First-principles data

* Y2Pt2In3 [C2/m], (001) surface, t_film = 6.8 Å: r²SCAN+SOC vacuum work function 4.1 eV
* KCoCl3 [P6_3/mmc], (10-10) surface, t_film = 11.8 Å: PBEsol vacuum work function 4.7 eV
* NbW4Mo [Cmm2], (010) surface, 13.4 Å film: r²SCAN+SOC vacuum work function 4.8 eV
* PdSn, (110) film, film thickness ~10 Å: BEEF-vdW vacuum work function 4.6 eV
* Ti6CBi2 [I4/mmm], (101) surface, 4.8 Å film: SOGGA vacuum work function 4.0 eV
* KSrBi [P63/mmc], (10-10) surface, 10.2 Å film: PBEsol vacuum work function 3.5 eV
* ScPtIn2 [I4/mmm], (100) surface, t_film = 9.0 Å: HSE06 vacuum work function 4.1 eV
* NbCuAl [I4mm], (110) surface, t_film = 4.1 Å: r²SCAN+SOC vacuum work function 4.5 eV
* YHf2Zr3N6 [C2/m], (100) surface, t_film = 20.6 Å: HISS vacuum work function 2.0 eV
* CoAl3 [P6_3/mmc], (0001) surface, t_film = 11.2 Å: r²SCAN vacuum work function 3.7 eV
* NbW2Mo2S10 [Cm], sheet, 2 layers: LDA vacuum work function 6.1 eV
* Sc6Ru5Ge [Immm], (001) surface, t_film = 13.5 Å: r²SCAN+D3(BJ)-ATM+SOC vacuum work function 4.1 eV
* Mn2Pd6Ag [C2/m], (100) surface, t_film = 16.4 Å: r²SCAN (remark: not the ground state) vacuum work function 4.3 eV
* BaRuZnP [P4/nmm], (100) surface, t_film = 4.0 Å: optB88-vdW vacuum work function 3.5 eV
* Hf4O [Fdd2], (110) surface, t_film = 14.9 Å: PBEsol vacuum work function 3.5 eV
* V3Mo3Sb2 [R32], (10-10) surface, t_film = 4.1 Å: PBEsol vacuum work function 4.1 eV